Calculated properties

LAK on r²SCAN geometries predicts that an O atom (bonded to 1 In, 1 Ga and 1 Zn; to 2 Ga and 1 Zn without the defect; 3.03 Å from the defect) at an O vacancy (charge 0; the missing O was bonded to 1 In, 1 Ga and 1 Zn; nearest metals In at 1.7 Å, Zn at 2.0 Å, Ga at 2.1 Å, Zn at 2.8 Å and Ga at 3.1 Å) in melt-quenched amorphous InGaZnO₄ (quench rate 3 K/ps) (remark: such values missed their lab check; a learned potential made the glass; it may ionize in a larger cell) has a quadrupole coupling C_Q of ¹⁷O of 5.27 MHz.